Simulation summary

## amorphous SiO2 with a surface OH density of 4.1 nm⁻², loss peak (mostly the O-H stretch of OH bonded to Si; the lower in wavenumber of 2 such) in the infrared difference spectrum (after less before, reacting groups only, field normal to the surface, 20 cm-1 line width) of the step O-H* + Si2Cl6 → O-Si(SiCl3)Cl2* + HCl (SiCl3 = trichlorosilyl), simulation cell of 1.5 nm²
r2SCAN+rVV10 results
remark: such values missed their lab check in r2SCAN+rVV10; one small patch, and a learned potential made the glass; the product may have lower forms
harmonic frequency: 3832 1/cm

## H/Si(110) (H-capped everywhere but the reacting site), band of the bend of SiH bonded to three Si (2 modes per cell) at the reacting site before the step SbH3(g) → SbH2* + H* (at two bonded surface atoms (bare Si and bare Si)), simulation cell of 1.3 nm²
rev-vdW-DF2 results
harmonic freq. (intensity-weighted avg.): 601 1/cm

## β-Si3N4(0001) (NH2: 6.0 nm⁻², NH: 6.0 nm⁻²), gain peak (mostly the antisymmetric C-H stretch of CH3 bonded to Si) in the infrared difference spectrum (after less before, reacting groups only, field normal to the surface, 20 cm-1 line width) of the step N-H* + SiMe3Cl → N-SiMe3* + HCl, simulation cell of 1.5 nm²
r2SCAN+rVV10 results
remark: such values missed their lab check in r2SCAN+rVV10; the product may have lower forms
harmonic frequency: 3091 1/cm

## hydroxylated m-HfO2(-111) with 2.3 terminal and 2.3 bridging OH groups per nm², band of the bend of OH bonded to two Hf (mixed with the skeletal bend at OH bonded to two Hf; symmetric Hf-O stretch of OH bonded to two Hf; the 5th highest in wavenumber of 5 such; 2 modes per cell) at the reacting site after the step O-H* + HfCl4 → O-HfCl3* + HCl, simulation cell of 1.3 nm²
r2SCAN+rVV10 results
remark: such values missed their lab check in r2SCAN+rVV10; the product may have lower forms; less sure, as it couples to atoms that were held
harmonic freq. (intensity-weighted avg.): 489 1/cm
vibrational wavenumber in the harmonic approximation with hydrogen exchanged for deuterium: 445 1/cm

## surface-hydroxylated α-Al2O3(0001) with bridge-bonded OH at an areal density of 15.3 nm⁻², band of the Si-O stretch of O bonded to two Al and Si (one mode per cell) at the reacting site after the step O-H* + SiCl4 → O-SiCl3* + HCl, simulation cell of 1.4 nm²
rev-vdW-DF2 results
remark: such values missed their lab check in r2SCAN+rVV10; the product may have lower forms
harmonic frequency: 991 1/cm

## gaseous In(O)H⁻, doublet, anion of: hydridooxoindium
ωB97X-D3(BJ) results
harmonic vibrational frequency of mode 1 of 3 (ascending order): 394 1/cm
harmonic vibrational frequency of mode 2 of 3 (ascending order): 666 1/cm
harmonic vibrational frequency of mode 3 of 3 (ascending order): 1349 1/cm